Computed values

* rutile TiO2 (space group P42/mnm), interstitial H next to interstitial H, charge +1, spin 1/2, about C1 symmetry, nucleus: Ti with 6 O at 1.99 to 2.04 Å, with the most spin: r2SCAN on HSE06 geometries (remark: hardly checked against measurements for such a metal; this charge is never the stable one; much of the isotropic part may be the PAW potential's error; the orbital term is left out, and may be large; in a test radical the isotropic part was over 25% off the all-electron value) ⁴⁷Ti Fermi contact term a_iso 8.79 MHz
* amorphous Ga-Zn-O with Ga:Zn = 1:1, O atom (bonded to 2 Ga and 1 Zn; 2.69 Å from the defect) at an O vacancy (charge +2; the missing O was bonded to 2 Ga and 2 Zn; nearest metals Ga at 2.5 Å, Zn at 2.6 Å, Zn at 3.0 Å, Ga at 3.1 Å and Zn at 3.1 Å): HSE06 on r2SCAN geometries (remark: such values missed their lab check; a learned potential made the glass) C_Q (e²qQ/h) of ¹⁷O 6.24 MHz
* rutile GeO₂ (space group P4₂/mnm, tetragonal), germanium-site hafnium, charge 0, atom: Ge with 6 O at 1.86 to 1.92 Å, 2.9 Å from the defect: r2SCAN ΔSCF (remark: such values missed their lab check) ΔBE(Ge 2p) vs. defect-free bulk -0.07 eV, initial-state contribution to the Ge 2p core-level shift relative to the perfect crystal -0.07 eV, final-state contribution to the Ge 2p core-level shift relative to the perfect crystal 0.00 eV
* a-InGaZnO (In:Ga:Zn = 1:2:1), O atom (bonded to 1 In, 1 Ga and 1 Zn; 3.33 Å from the defect) at an O vacancy (charge 0; the missing O was bonded to 1 In, 2 Ga and 1 Zn; nearest metals Ga at 1.6 Å, In at 1.7 Å, Ga at 2.1 Å, Zn at 2.5 Å and Zn at 3.6 Å): LAK on r2SCAN geometries (remark: such values missed their lab check; a learned potential made the glass) C_Q (e²qQ/h) of ¹⁷O 4.29 MHz
* hydroxylated α-cristobalite SiO₂(101) (single silanols, 4.9 OH/nm²), band of the antisymmetric N-H stretch of NH2 bonded to Hf (one mode per cell) at the reacting site after the step O-HfCl3* + NH3 → O-HfCl2(NH2)* + HCl (earlier: HfCl4 binds at O-H and loses Cl as HCl), simulation cell of 1.6 nm²: r2SCAN+rVV10 (remark: not checked against measurements; the product may have lower forms) per-cell infrared absorption intensity for light polarized normal to the surface 7.9 km/mol
* Si–N bond-breaking reaction between H₃PO₄ and Si(NH₂)₂-NH in the Si3N4 model ring Si(NH₂)₂NH(SiH₂NH) under aqueous conditions, 3 additional explicit water molecules, 1 M etchant, associative mechanism: B3LYP-D4/C-PCM (remark: this method missed its lab check; ωB97M-V's Si-N barriers are far below those from measured etch rates) ΔG at 25 °C from the lower to the upper of the two points defining the ωB97M-V barrier 20.9 kJ mol⁻¹
* a 4-atom Al cluster on bare monoclinic HfO2(-111), lowest form found, unreacted with the surface: DFT-PBEsol (remark: the same calculation in r2SCAN+rVV10 missed its lab check; rests on an intact structure that is metastable against reacting with the surface) binding energy per atom relative to isolated adatoms (positive = bound) 0.50 eV, energy required to detach a single atom from the cluster onto the bare surface as an isolated adatom 0.95 eV
* MoC (space group P-6m2), Al migration by the interstitial mechanism: PBEsol on r2SCAN geometries (remark: not checked against measurements) migration barrier within the (001) plane 1.63 eV, upper bound on the barrier to 3D long-range migration, Em 4.80 eV, dissolution energy of Al at the rate-limiting saddle point (reference: bulk aluminum) 7.36 eV
* the bcc Ta(110) / bcc W(110) junction, listed from the bottom up, strained by up to 2.1%, close-packed rows parallel: r2SCAN + Landauer transport (remark: this method missed its lab check; an idealized interface) area-normalized resistance 1.12 fΩ m², mean reflection coefficient for electrons arriving from the bottom Ta layer 71.6 %, electron reflection coefficient R (mean), top W side incidence 38.2 %, specific Landauer conductance (per unit area) 0.4907 ×10¹⁵ S/m²
* sapphire (Al₂O₃), oxygen-site nitrogen, charge +3, atom: O with 1 N at 1.49 Å and 3 Al at 1.86 to 2.17 Å, 1.5 Å from the defect: DFT-r2SCAN O Bader charge q (ground state) -1.08 e, Δq_Bader(O) relative to the pristine bulk 0.59 e
* hexagonal GaN, gallium-site manganese, charge +2, spin 1, about C3v symmetry, nucleus: Ga with 4 N at 1.94 to 1.97 Å, 6.08 Å from the atom with the most spin, mean of 6 alike: PBEsol on HSE06 geometries (remark: the isotropic part lacks core polarization) Fermi contact term for ⁶⁹Ga 1.22 MHz, anisotropic part (A∥ − a_iso)/2 of the ⁶⁹Ga hyperfine interaction 0.11 MHz
* SiI₃N(CH₃)₂* → SiI₂N(CH₃)₂* + I* on the Si-terminated Mo₃Si(110) surface: RPBE//rev-vdW-DF2 (remark: an adsorbate has partly split; DFT didn't follow the whole path; the reactant is unbound in this method, so this means little; the top lies below the separated reactants or products) activation energy from the adsorbed reactant -0.09 eV
* the gas-phase dissociative electron attachment e⁻ + GeFI3 → GeI3⁻ + F: B2GP-PLYP-D3(BJ)//ωB97X-D3(BJ) (remark: not checked against measurements) reaction threshold energy from thermochemistry at 0 K 1.06 eV
* slab model of the orthorhombic Pca21 ZrO₂ (010) surface (free-standing, 8 cation layers), polar axis ∥ c, adsorbate-free: PBEsol on r2SCAN+rVV10 geometries (remark: not checked against measurements) γ_surf (mean of both faces) 1.71 J m-2, E − E(bulk monoclinic P21/c) 409.9 meV per cation, bulk energy difference ΔE, parent phase minus monoclinic (P21/c) phase 52.3 meV per cation, size of the vacuum-level shift from one face to the other 0.00 eV
* CdTe (space group F4̄3m, cubic), slip by 1/2[1-10] on (111), shuffle set, 3% tensile strain normal to the slip plane, including work against the constant normal stress: LDA on r2SCAN geometries (remark: not checked against measurements) γus (normal relaxation only) 513 mJ/m²
* Cl-loss channel forming BBr⁻ in DEA to gaseous BClBr: r2SCAN-D4//ωB97X-D3(BJ) (remark: not checked against measurements) reaction threshold energy from thermochemistry at 0 K 3.53 eV
* bare Rh(111), surface Rh atom (bonded to H and 9 Rh, and to P of the adsorbate; 0.1 Å above the adsorbate-free surface's top heavy atom; one of 2 alike) beside reacted PH3 (split into HP (on Rh) and 2 × H (on Rh)), coverage 1.01 per nm²: PBEsol ΔSCF on r2SCAN+rVV10 geometries (remark: its lab check passed, but had no case like this; other products may be lower) Rh 3d5/2 BE (vs. EF, one-point calibration to experiment) 307.11 eV, EB(Rh 3d5/2) − EB(substrate Rh 3d5/2) -0.11 eV
* amorphous In-Ga-O with In:Ga = 1:1, O atom (bonded to 3 In; 3.37 Å from the defect) at an O vacancy holding two H (charge +2; as one H on metal and a hydroxyl; the missing O was bonded to 2 In and 1 Ga; nearest metals Ga at 1.9 Å, In at 2.3 Å, In at 2.3 Å, Ga at 3.6 Å and In at 3.7 Å): DFT-r2SCAN (remark: such values missed their lab check; a learned potential made the glass) C_Q (e²qQ/h) of ¹⁷O 5.48 MHz, asymmetry parameter η of the electric field gradient tensor 0.38
* gas-phase reaction SnH3Me → SnH3 + Me: a collision-limit estimate on ωB97M-V//PBE0-D3(BJ) (remark: not checked against measurements) log10 of the upper limit to the high-pressure-limit rate constant (s⁻¹) at 200 °C -13.9, log10 of the upper limit to the high-pressure-limit rate constant (s⁻¹) at 300 °C -8.3, log10 of the upper limit to the high-pressure-limit rate constant (s⁻¹) at 400 °C -4.5
* the gas-phase dissociative electron attachment e⁻ + Pd(allyl)F → Pd(allyl)⁻ (rearranged) + F: PBE0-D3(BJ)//ωB97X-D3(BJ) (remark: not checked against measurements) reaction threshold energy from thermochemistry at 0 K 3.42 eV
* gas-phase dissociation SnMe2(OMe)⁺ → SnMe(OMe)⁺ + CH3: ωB97M-V//ωB97X-D3(BJ) (remark: not checked against measurements) energy of dissociation at 0 K 2.82 eV
* amorphous In-Ga-Zn oxide (In:Ga:Zn = 3:1:2), O atom (bonded to 2 Ga and 1 Zn; to 1 In, 2 Ga and 1 Zn without the defect; 2.70 Å from the defect) at an O vacancy (charge +2; the missing O was bonded to 1 In, 1 Ga and 2 Zn; nearest metals Ga at 1.9 Å, In at 2.4 Å, Zn at 2.4 Å, Zn at 2.9 Å and Zn at 3.0 Å): DFT-r2SCAN (remark: such values missed their lab check; a learned potential made the glass; includes a lasting rearrangement of the glass) C_Q (e²qQ/h) of ¹⁷O 5.22 MHz, asymmetry parameter η of the electric field gradient tensor 0.23
* dissociation of an adsorbed C6 chain into CCCCC* and C* on the Al-terminated RuAl(100) surface, chain-C6: a chain of bare carbon atoms: harmonic transition-state theory on rev-vdW-DF2 (remark: this method missed its lab check on barriers) log10 of the rate constant of the forward reaction in s⁻¹ at 200 °C -5.0, log10 of the rate constant of the forward reaction in s⁻¹ at 300 °C -2.0, log10 of the rate constant of the forward reaction in s⁻¹ at 400 °C 0.1, common logarithm of the rate constant of the back reaction in s⁻¹ per site, at 300 °C and unit coverages 2.2
* dissociative ionization of gaseous MoCl₂Br₂ into MoClBr₂ + Cl⁺ + 2 e⁻ by electron impact: CCSD(T)//ωB97X-D3(BJ) (remark: not checked against measurements; some of this molecule's thresholds have a large triples correction) reaction threshold energy from thermochemistry at 0 K 16.28 eV
* gas-phase dissociative ionization e⁻ + InMe2(tBu) → InMe(tBu) + CH3⁺ + 2 e⁻: r2SCAN-D4//ωB97X-D3(BJ) (remark: not checked against measurements) reaction threshold energy from thermochemistry at 0 K 12.47 eV
* protonolysis reaction TiBr₄ + CH₃CH(CH₃)OH → Ti(CH₃CH(CH₃)O)Br₃ + HBr in the gas phase: ωB97M-V//ωB97X-D3(BJ) (remark: this method missed its lab check on activation energies) singlet TS enthalpy relative to isolated reactants (T = 298 K) 10.8 kJ mol⁻¹
* tin at the coincidence-site-lattice interface between copper (111) and tantalum-terminated rock-salt TaN(111), solute coverage 1 atom per 0.72 nm², 13:9 coincidence cell, 13.9° rotation, TaN strained -2.3% and -2.3%: DFT-PBEsol (remark: the same calculation in r2SCAN missed its lab check; an idealized interface, with no sites tried inside the TaN; the partner has distorted; the conductor would break within itself first) change in Griffith work of interfacial separation per solute atom (Rice-Wang, negative if embrittling), solute on the TaN fracture surface -1.25 eV
* gas-phase dissociative electron attachment e⁻ + tBuCl → CH3CCl(CH2)CH3 + H⁻, parent molecule: tert-butyl chloride: r2SCAN-D4//ωB97X-D3(BJ) (remark: not checked against measurements) reaction threshold energy from thermochemistry at 0 K 3.38 eV
* HfSiO₄ (space group I4₁/amd, tetragonal), silicon-site aluminum, charge 0, spin 1/2, about Cs symmetry, nucleus: O with 1 Al at 1.82 Å and 2 Hf at 2.20 to 2.35 Å, with the most spin: PBEsol on HSE06 geometries (remark: a lower, rearranged state exists) isotropic ¹⁷O HFCC -18.5 MHz, oxygen-17 anisotropic hyperfine constant b, defined by A∥ = a + 2b -70.0 MHz, ¹⁷O nuclear quadrupole coupling e²Qq/h -6.82 MHz, net spin within the atom's Voronoi cell 0.481 electrons
* atomic Cl adsorbed on bare Si(100), with buckled dimers (p(2×2)), coverage 0.85 per nm²: ωB97M-V//r2SCAN+rVV10 (remark: the same calculation in r2SCAN+rVV10 missed its lab check) adsorption energy, defined as E(adsorbate/surface) − E(surface) − E(free adsorbate) -3.90 eV, E(adsorbate/surface) − E(surface) − ½E(Cl₂) -2.65 eV
* low-density amorphous InGaZnO₄ (5.53 g/cm³), O atom (bonded to 2 In, 1 Ga and 1 Zn; 2.94 Å from the defect) at an O vacancy (charge 0; the missing O was bonded to 2 In and 2 Zn; nearest metals In at 1.6 Å, In at 1.9 Å, Zn at 2.4 Å, Zn at 3.1 Å and Ga at 3.6 Å): HSE06 on r2SCAN geometries (remark: such values missed their lab check; a learned potential made the glass) C_Q (e²qQ/h) of ¹⁷O -3.42 MHz
* polar orthorhombic (Pca21) HfO2 with Nd on 6.25% of the cation sites and compensating vacancies on 1.56% of the O sites, stress-free, one quasi-random Hf30Nd2O63 cell: DFT-HSE06 (remark: not checked against measurements; 4f levels left out) calculated energy gap (counting any defect levels) 5.00 eV